Calculated properties

formula & symmetry & method & energy of formation [eV/atom] \\
\hline
TiIn16Pb7O40 & No. 42 & r2SCAN & -1.58 \\
ZrSnTe & P4/nmm & r2SCAN & -0.78 \\
La2Pt3Ge & Pmm2 & r2SCAN+rVV10 & -1.13 \\
Sc4Ti3O12 & P-1 & r2SCAN & -3.60 \\
Mg2Cs3F7 & No. 139 & r2SCAN & -3.39 \\
LaYO4 & No. 8 & r2SCAN & -3.17 \\
CuAgS & No. 62 & r2SCAN & -0.18 \\
pyrochlore Lu2Ge2O7 & Fd-3m & r2SCAN+rVV10 & -2.92 \\
Cs2Se2 & Pbam & r2SCAN+rVV10 & -1.18 \\
orthorhombic MgSiN2 & - & r2SCAN & -1.37 \\
AlTa15 & No. 221 & r2SCAN & -0.03 \\
Ti4Mo2Si5 & Ibam & r2SCAN & -0.67 \\
Ag3Pt2 & No. 166 & r2SCAN & -0.07 \\
Ga3Zr & No. 139 & r2SCAN & -0.51 \\
AlBO3 & No. 9 & r2SCAN & -2.83 \\
α-GaLiO2 & No. 166 & HSE06 & -2.05 \\